Simulation summary

2H-tungsten diselenide, (0001)-plane biaxial strain: -1.6% / GFN1-xTB (tight binding) / strain energy: 6.258 meV atom⁻¹ / direction-averaged in-plane stress σ_ip (positive for tension): -3.409 GPa
TiZrCN (R3m) / r2SCAN meta-GGA / D_calc: 6.100 g/cm^3 / mean nearest-neighbour distance: 2.214 Å / cell length a: 3.170 Å / unit-cell parameter c: 15.49 Å / average of the 6 shortest interatomic distances from the Ti site: 2.197 Å